Calculated properties

crystal, system, functional, remark, log10 of the desorption rate constant in s⁻¹ (200 °C), log10 of the desorption rate constant in s⁻¹ (300 °C), log10 of the desorption rate constant in s⁻¹ (400 °C)
NO* on Mo(110), -, detailed balance with unit sticking on RPBE//rev-vdW-DF2, the same calculation in rev-vdW-DF2 missed its lab check on binding energies, -14.3, -8.9, -5.1
CH₃NCH₂ on (010)-oriented NiSi with a mixed Ni/Si terminating layer (crystal axes chosen so that b < a < c), -, detailed balance with unit sticking on RPBE//rev-vdW-DF2, the same calculation in rev-vdW-DF2 missed its lab check on binding energies, 3.1, 5.7, 7.5
CoCp(CO)2 adsorbed on Al/Co-terminated CoAl(110), -, detailed balance with unit sticking on r2SCAN+rVV10//rev-vdW-DF2, the same calculation in rev-vdW-DF2 missed its lab check on binding energies; the program warned about an electronic state; the slab's lower magnetic state isn't used, -15.3, -9.4, -5.3
adsorbed SiCl₃I on Si-terminated NbSi₂(10-12), -, detailed balance with unit sticking on optB88-vdW//rev-vdW-DF2, the same calculation in rev-vdW-DF2 missed its lab check on binding energies, 10.6, 11.5, 12.2
"NO(ads) on TiSi₂(021) (C49 structure, Si termination, a < c < b)", -, detailed balance with unit sticking on optB88-vdW//rev-vdW-DF2, the same calculation in rev-vdW-DF2 missed its lab check on binding energies; the surface itself rearranges, -12.3, -7.2, -3.6
CHCCHO* on Cu(111), -, detailed balance with unit sticking on optB88-vdW//rev-vdW-DF2, the same calculation in rev-vdW-DF2 missed its lab check on binding energies, 1.0, 4.0, 6.1
HCOOH* on Ir(211), -, detailed balance with unit sticking on optB88-vdW//rev-vdW-DF2, the same calculation in rev-vdW-DF2 missed its lab check on binding energies, 5.0, 7.0, 8.3
cyclo[CH2CH2CH2CH2CH2] adsorbed on N-terminated ε-TaN(10-11), -, detailed balance with unit sticking on r2SCAN+rVV10//rev-vdW-DF2, the same calculation in rev-vdW-DF2 missed its lab check on binding energies, 7.1, 8.7, 9.8
cyclic surface species cyclo[CH(CH₃)CH₂CH₂CH₂CH₂] on the mixed hafnium/nitrogen-terminated HfN(100) face, -, detailed balance with unit sticking on rev-vdW-DF2, this method missed its lab check on binding energies; the program warned about an electronic state, 10.6, 11.6, 12.2
adsorbed SiCl₄ on Si-terminated Mo₅Si₃(110), -, detailed balance with unit sticking on optB88-vdW//rev-vdW-DF2, the same calculation in rev-vdW-DF2 missed its lab check on binding energies, 10.8, 11.6, 12.1
H₂* on Co(0001), -, detailed balance with unit sticking on r2SCAN+rVV10//rev-vdW-DF2, the same calculation in rev-vdW-DF2 missed its lab check on binding energies, 11.1, 11.6, 11.9
Mo/N-terminated β-Mo₂N(001) with adsorbed CH₃NCH₂, -, detailed balance with unit sticking on r2SCAN+rVV10//rev-vdW-DF2, the same calculation in rev-vdW-DF2 missed its lab check on binding energies, -10.3, -5.4, -1.9
AlBr₃* on W(110), -, detailed balance with unit sticking on rev-vdW-DF2, "this method missed its lab check on binding energies; a pose with a barely broken bond is lower; some starts fell apart, so it may be short-lived", -12.1, -7.2, -3.7
cyclo[CH(CH3)CH2CH2CH2CH2] adsorbed on Sc/Si-terminated ScSi(010) (axes c < a < b), -, detailed balance with unit sticking on r2SCAN+rVV10//rev-vdW-DF2, the same calculation in rev-vdW-DF2 missed its lab check on binding energies, 10.1, 11.3, 12.1
Cl adatom on Ru(0001), -, detailed balance with unit sticking on optB88-vdW//rev-vdW-DF2, the same calculation in rev-vdW-DF2 missed its lab check on binding energies, -26.9, -19.7, -14.6
Al(N(CH₃)₂)(CH₃)₂(ads) on Al₃Ti(110) with outermost Al layer, -, detailed balance with unit sticking on optB88-vdW//rev-vdW-DF2, "the same calculation in rev-vdW-DF2 missed its lab check on binding energies; some starts fell apart, so it may be short-lived", 2.4, 5.3, 7.4
C₂H₄* on Rh(111), -, detailed balance with unit sticking on rev-vdW-DF2, this method missed its lab check on binding energies, 3.3, 5.4, 6.9
NO adsorbed on Si-terminated tetragonal MoSi2(112), -, detailed balance with unit sticking on RPBE//rev-vdW-DF2, the same calculation in rev-vdW-DF2 missed its lab check on binding energies; the surface itself rearranges, -0.7, 2.4, 4.6
cyclic surface species cyclo[CH₂CH₂CH₂CHCH] on the mixed cobalt/silicon-terminated CoSi₂(110) face, -, detailed balance with unit sticking on rev-vdW-DF2, this method missed its lab check on binding energies, 4.0, 6.5, 8.1
Cu(acac)2 adsorbed on Al-terminated θ-CuAl2(001), acac: acetylacetonate, detailed balance with unit sticking on r2SCAN+rVV10//rev-vdW-DF2, the same calculation in rev-vdW-DF2 missed its lab check on binding energies; a bond is so stretched that an adsorbate may be little more than its pieces, -28.2, -19.9, -14.1
surface-bound Al(CH₃CH(CH₂)CH₃)Br₂ on the (110) facet of gamma-phase TiAl terminated by aluminum atoms, -, detailed balance with unit sticking on RPBE//rev-vdW-DF2, the same calculation in rev-vdW-DF2 missed its lab check on binding energies, 10.0, 11.3, 12.3
Al(CH3CH(CH2)CH3)2Cp adsorbed on Al-terminated RuAl(100), -, detailed balance with unit sticking on optB88-vdW//rev-vdW-DF2, the same calculation in rev-vdW-DF2 missed its lab check on binding energies, -0.3, 3.4, 5.9
RuO₄ adsorbed on Ru/Si-terminated CsCl-type RuSi(110), -, detailed balance with unit sticking on RPBE//rev-vdW-DF2, the same calculation in rev-vdW-DF2 missed its lab check on binding energies, -15.5, -9.8, -5.8
CH3CHCH2 adsorbed on Co/Si-terminated CoSi(100), -, detailed balance with unit sticking on r2SCAN+rVV10//rev-vdW-DF2, the same calculation in rev-vdW-DF2 missed its lab check on binding energies; the slab's lower magnetic state isn't used, 2.4, 5.0, 6.7
SiF2 adsorbed on Ni-terminated δ-Ni2Si(100) (axes b < a < c), -, detailed balance with unit sticking on r2SCAN+rVV10//rev-vdW-DF2, the same calculation in rev-vdW-DF2 missed its lab check on binding energies, -11.5, -6.6, -3.3
CH₂CHCCH* on Al/Ir-terminated IrAl(110), -, detailed balance with unit sticking on rev-vdW-DF2, this method missed its lab check on binding energies, -11.3, -5.9, -2.2
"CH₂CCHCCH adsorbate on PtSi(011) with Si termination, indexed with axes b < a < c", -, detailed balance with unit sticking on RPBE//rev-vdW-DF2, the same calculation in rev-vdW-DF2 missed its lab check on binding energies, -6.2, -1.9, 1.1
WBr5 adsorbed on Si-terminated tetragonal WSi2(112), -, detailed balance with unit sticking on optB88-vdW//rev-vdW-DF2, the same calculation in rev-vdW-DF2 missed its lab check on binding energies, -16.9, -10.8, -6.6
iodine adatom on the (100) face of TiN with both nitrogen and titanium in the terminating layer, -, detailed balance with unit sticking on optB88-vdW//rev-vdW-DF2, the same calculation in rev-vdW-DF2 missed its lab check on binding energies, -18.2, -12.6, -8.7
Al/Ni-terminated NiAl(110) surface with adsorbed Al(N(CH₃)₂)2Cl, -, detailed balance with unit sticking on r2SCAN+rVV10//rev-vdW-DF2, the same calculation in rev-vdW-DF2 missed its lab check on binding energies, -9.9, -4.7, -1.2